Simulation summary

According to r2SCAN, Ca_Ta (7-fold site) in Ta3B4 (space group Immm, no. 71) (1-in-15 replacement) has a unit-cell parameter a of 3.132 Å, a b-axis lattice constant of 3.314 Å, a unit-cell parameter c of 14.10 Å, a mean distance between the dopant and its 7 nearest neighbours of 2.473 Å and an atomic volume change ΔΩ/Ω0 of 1.429 %.
According to Hartree-Fock, Rh_Sn in cubic tin(II) telluride (1-in-16 replacement) has a largest local spin magnetic moment μ_spin of 1.135 μ_B.
According to MACE-MPA-0 (machine-learned potential), Zn3Cd5S8 (space group Cm) has an average volume per atom of 23.8 Å³/atom.
At the SOGGA level, Mg_Li in LiCl2 (space group P-1, no. 2) (1-in-8 replacement) shows a net magnetic moment of the simulation cell (spin only) of 0.997 μ_B and a largest local spin magnetic moment μ_spin of 0.369 μ_B.
At the SG4 level, a (001) slab of AlSn4 (~13 Å thick) (remark: doubtful) shows a near-Fermi-level density of states (DOS, window half-width ≈ 0.2 eV) of 0.484 states/eV per atom.
According to PBEsol, neutral V_Y (20-fold site) in YCuAl2 (space group C2/m, no. 12) (36-atom cell, chemical potentials of the pure elements) has an E_f of 3.86 eV.
According to LDA, neutral Vac_Ga (10-fold site) in V5Ga3 (space group Fmmm, no. 69) (32-atom simulation cell) has a near-Fermi-level density of states (DOS, window half-width ≈ 0.4 eV) of 0.804 states/eV per atom.
At the r2SCAN+rVV10 level, a (11-20)-oriented La6RhCo2 surface (space group P-31m, no. 162) (10.4 Å thick) shows a surface energy γ of 0.97 J/m2.